Calculated properties

Within r2SCAN ΔSCF, an O atom (neighbours Ga at 1.87 Å (which has 4 O), Zn at 1.97 Å (4 O), Zn at 2.05 Å (4 O), Zn at 2.07 Å (4 O)) in amorphous Ga-Zn oxide (Ga:Zn = 1:1) (defect-free, quenched sample 7) (remark: not checked against measurements; a learned potential made the glass) is found to have a ΔBE(O 1s) relative to the O mean in the defect-free film of 0.27 eV.